DFT (PBEsol) run on Cs2Au2ZnHgTe4 (C222) finished: bulk modulus = 17 GPa
DFT (PBEsol) run on Ti3Mn (Immm) finished: bulk modulus = 145 GPa